[DFT (r2SCAN)] LiLa2MoO6 (P21/c), neutral La vacancy, 40-atom cell, from the pure elements: defect formation enthalpy ΔH_f = 5.47 eV
[hybrid DFT (HSE06)] Pd8Si2P (P-1), neutral interstitial C, 33-atom cell, from the pure elements (remark: doubtful: it includes the strain energy of another functional's geometry): defect formation enthalpy ΔH_f = 2.84 eV
[rVV10] TaZrS2Te2 (P3m1), neutral Te vacancy defect (next to 3 Ta), 24-atom cell, from the pure elements: defect formation enthalpy ΔH_f = 1.51 eV
[DFT (r2SCAN)] CaAuAgIn (F-43m), neutral Ca vacancy, 32-atom cell, from the pure elements (remark: doubtful): defect formation enthalpy ΔH_f = 0.73 eV
[DFT (PBEsol)] Ca8As5P (I-4), neutral Ca vacancy defect (site 2 of 2), 28-atom cell, from the pure elements (remark: doubtful: a reported test of magnetic order or of stability may not show what is said of it): defect formation enthalpy ΔH_f = 2.82 eV
[DFT (PBEsol)] Cs2WClBr5 (I4mm), neutral W-on-Br antisite (site 1 of 2), 36-atom cell, from the pure elements: defect formation enthalpy ΔH_f = 6.66 eV
[SG4] Ti6HfSiC4 (P-6m2), neutral C vacancy defect (site 2 of 2), 48-atom cell, from the pure elements (remark: doubtful: it includes the strain energy of another functional's geometry): defect formation enthalpy ΔH_f = 2.07 eV
[MACE-MPA-0 (machine-learned potential)] G-phase Al16Ni7Ti6, neutral Ni vacancy defect (site 1 of 2), 29-atom cell, from the pure elements: defect formation enthalpy ΔH_f = 1.91 eV
[hybrid DFT (HSE06)] SnIn3 (P4/mmm), neutral interstitial B, 32-atom cell, In-rich (remark: doubtful: it includes the strain energy of another functional's geometry): defect formation enthalpy ΔH_f = 2.25 eV
[SG4] Y2TeSe (P6_3/mmc), neutral Te-on-Se antisite, 32-atom cell, from the pure elements (remark: doubtful: it includes the strain energy of another functional's geometry): defect formation enthalpy ΔH_f = 0.96 eV
[r2SCAN+rVV10] CdSe (R3m), neutral Li interstitial, 24-atom cell, Se-rich (remark: doubtful: it includes the strain energy of another functional's geometry): defect formation enthalpy ΔH_f = -0.11 eV
[PET-OMAD-S (machine-learned potential)] Ru3Nb5 (P4/mmm), neutral Nb vacancy defect (site 3 of 3), 32-atom cell, Ru-rich: defect formation enthalpy ΔH_f = 1.82 eV
[DFT (r2SCAN)] Au2V3 (I4/mmm), neutral vanadium vacancy defect (8-fold site), 25-atom cell, Au-rich: defect formation enthalpy ΔH_f = 2.38 eV
[DFT (r2SCAN)] WRu2Ni (P4/mmm), neutral Ni vacancy, 32-atom cell, from the pure elements: defect formation enthalpy ΔH_f = 3.03 eV
[DFT (r2SCAN)] Cd4SnSe5 (C2/m), neutral Sn-on-Se antisite (site 1 of 3), 30-atom cell, from the pure elements: defect formation enthalpy ΔH_f = 2.07 eV
[hybrid DFT (HSE06)] Al4Ga4NP7 (Cm), neutral interstitial O, 32-atom cell, from the pure elements (remark: doubtful: it includes the strain energy of another functional's geometry): defect formation enthalpy ΔH_f = -2.10 eV
[DFT (r2SCAN)] Al4Ni2PtRu (P4/mmm), neutral Ni vacancy defect (site 1 of 2), 32-atom cell, from the pure elements: defect formation enthalpy ΔH_f = 0.69 eV
[r2SCAN+SOC] Ga2In2S3Te (Pm), neutral In self-interstitial, 32-atom cell, from the pure elements: defect formation enthalpy ΔH_f = 1.88 eV
[DFT (PBEsol)] Na2AcBiSe4 (P2/m), neutral Bi-on-Ac antisite, 32-atom cell, from the pure elements: defect formation enthalpy ΔH_f = 3.83 eV
[PET-OMAD-S (machine-learned potential)] CaC6 (P6_3/mmc), neutral Ca vacancy defect, 42-atom cell, Ca-rich: defect formation enthalpy ΔH_f = 0.71 eV
[r2SCAN-L] BeHg3Zn2Te6 (Cm), neutral Zn vacancy (site 2 of 2), 36-atom cell, from the pure elements (remark: doubtful: it includes the strain energy of another functional's geometry): defect formation enthalpy ΔH_f = 1.85 eV
[DFT (PBEsol)] Pt14CoV (P4/mmm), neutral Pt vacancy defect (site 4 of 5), 32-atom cell, from the pure elements: defect formation enthalpy ΔH_f = 1.36 eV
[DFT (r2SCAN)] PbB2ZrO6 (R-3), neutral B vacancy, 30-atom cell, from the pure elements: defect formation enthalpy ΔH_f = 10.24 eV
[MS0] PtTiS2Se2 (Pm), neutral Pt vacancy defect, 24-atom cell, from the pure elements (remark: doubtful: it includes the strain energy of another functional's geometry): defect formation enthalpy ΔH_f = 2.51 eV
[optB88-vdW] PdCs2SeTe (Imm2), neutral interstitial Cu, 35-atom cell, from the pure elements (remark: doubtful: it includes the strain energy of another functional's geometry): defect formation enthalpy ΔH_f = 1.77 eV
[PET-MAD-S 1.6 (machine-learned potential)] Bi3Pd2Ba (R-3m), neutral Ba vacancy defect, 24-atom cell, from the pure elements: defect formation enthalpy ΔH_f = 3.69 eV
[DFT (PBEsol)] SrCu2Se2 (P-3m1), neutral Sr vacancy, 45-atom cell, from the pure elements: defect formation enthalpy ΔH_f = 3.69 eV
[PET-MAD-S 1.6 (machine-learned potential)] Mo2W3Nb2 (R-3m), neutral W vacancy defect (next to 1 Mo, 3 Nb and 4 W), 28-atom cell, from the pure elements: defect formation enthalpy ΔH_f = 3.49 eV
[DFT (PBEsol)] Ni6BSi2 (P31m), neutral Si vacancy defect, 27-atom cell, from the pure elements: defect formation enthalpy ΔH_f = 3.12 eV
[DFT (PBEsol)] Ta3ZrCa3N8 (R-3m), neutral Ca vacancy defect, 30-atom cell, from the pure elements: defect formation enthalpy ΔH_f = 3.23 eV
[hybrid DFT (HSE06)] AlIn4P3As2 (Imm2), neutral P vacancy defect (next to 2 Al and 2 In), 30-atom cell, from the pure elements (remark: doubtful: it includes the strain energy of another functional's geometry): defect formation enthalpy ΔH_f = 3.70 eV
[DFT (r2SCAN)] ZnCd6MgSe8 (I-4m2), neutral Cd vacancy defect, 32-atom cell, from the pure elements (remark: doubtful): defect formation enthalpy ΔH_f = 3.81 eV